Computed values

Q: What does r²SCAN+rVV10 give for CaLa2N [R-3m]?
A: The wavelength at the reflectance minimum is 400 nm and the reflectance at the dip minimum is 18 %.

Task: estimate the r2SCAN meta-GGA result for C15 GdPt<sub>2</sub>.
Answer: wavelength at the reflectance minimum 520 nm and reflectance at the dip minimum 57 %

Q: What does r2SCAN meta-GGA give for Y2Al [P63/mmc]?
A: The wavelength at the reflectance minimum is 490 nm and the reflectance at the dip minimum is 41 %.

Task: estimate the r2SCAN meta-GGA result for VNiCuZn [P4mm].
Answer: wavelength at the reflectance minimum 400 nm and reflectance at the dip minimum 52 %